Computed values

PET-OMat-S (machine-learned potential) predicts that the (010) surface of Mg2Rh3In (Cmmm) (13.2 Å film) has a specific surface energy of 1.54 J/m^2.